First-principles data

When half-Heusler TiRuSb is calculated with DFT (r2SCAN), the density is 7.82 g/cm³, the energy above competing phases is 92 meV/atom, the cohesive energy is 5.04 eV/atom and the states at Fermi level is 0.99 per eV per atom.
When trigonal Zr30BeIn4CBi18 in P31m, #157 is calculated with DFT (LDA), the density is 10.04 g/cm³, the energy above competing phases is 12 meV/atom and the states at Fermi level is 0.42 per eV per atom.
When trigonal Li2La5Y3Si6O24(O2) in P3, #143 is calculated with DFT (r2SCAN), the density is 4.81 g/cm³, the energy above competing phases is 33 meV/atom and the cohesive energy is 6.61 eV/atom.
We ran r²SCAN+rVV10 on Re3GeAs6 in I4/mmm and found that its density is 10.78 g/cm³, its energy above competing phases is 17 meV/atom and its cohesive energy is 4.78 eV/atom.
When tetragonal gadolinium protactinium oxide (GdPaO4) in I41/amd, #141 is calculated with DFT (r2SCAN), the density is 9.52 g/cm³, the energy above competing phases is -171 meV/atom and the cohesive energy is 7.59 eV/atom.
We ran DFT (r2SCAN) on monoclinic copper manganese sulfide (CuMnS2) in C2/m, #12 and found that its density is 4.86 g/cm³, its energy above competing phases is 76 meV/atom, its cohesive energy is 3.89 eV/atom and its states at Fermi level is 0.24 per eV per atom.
When MgSe in I4/m is calculated with r²SCAN+rVV10, the density is 4.06 g/cm³, the energy above competing phases is 38 meV/atom and the cohesive energy is 3.69 eV/atom. Measurements on MgSe (phase not stated) find a cohesive energy of 662 kJ/mol, or 3.43 eV per atom (heats of formation). Measurements on MgSe (rock salt, Fm-3m) find a density of 4.21 g/cm³.
When orthorhombic thorium arsenide (Th3As) in Pbcm, #57 (NM calculation) is calculated with DFT (r2SCAN), the density is 10.51 g/cm³, the cohesive energy is 5.88 eV/atom and the states at Fermi level is 0.941 per eV per atom.
We ran r²SCAN+D4 on orthorhombic ScGeSe3 in Cmc21, #36 and found that its density is 4.88 g/cm³, its energy above competing phases is 102 meV/atom and its states at Fermi level is 0.22 per eV per atom.
We ran DFT (r2SCAN) on monoclinic cerium magnesium zirconium nitride (CeMgZr3N6) in P21/m, #11 and found that its density is 6.28 g/cm³, its energy above competing phases is 27 meV/atom and its cohesive energy is 6.37 eV/atom.
When hexagonal hafnium lead nitride (Hf2PbN) in P63/mmc, #194 is calculated with DFT (r2SCAN), the density is 13.92 g/cm³, the energy above competing phases is 88 meV/atom, the cohesive energy is 6.03 eV/atom and the states at Fermi level is 0.42 per eV per atom.
We ran hybrid DFT (HSE06) on Ca8Pd7ThF48 in R-3 and found that its density is 3.49 g/cm³ and its energy above competing phases is 12 meV/atom.